crystal	space group	system	theory	remark	hole eff. mass (directional harmonic avg.) [m_e]
Tl$_2$SnH$_5$F	#107	-	optPBE-vdW	doubtful	1.031
LaFCl$_2$	#160	-	rSCAN	-	1.323
BeTe (beryllium telluride)	#216	-	LDA	-	0.278
LaI$_3$ (lanthanum(III) iodide)	-	atomically thin sheet	r²SCAN	-	0.481
CaAl$_2$S$_4$ (calcium thioaluminate)	#97	ε_[100] = +0.8%, uniaxial	GGA-PBEsol	doubtful	1.099
LiCd2GaTe4	I-42m	on the lattice of LiCd2InTe4	mTASK	-	0.374
wurtzite aluminium nitride	#186	+1.12% [11$\bar{2}$0]/[1$\bar{1}$00] shear strain	HLE17	-	0.751
C$_2$H$_6$Cl$_5$TaTe	#36	-	r2SCAN+D3(BJ)	-	1.797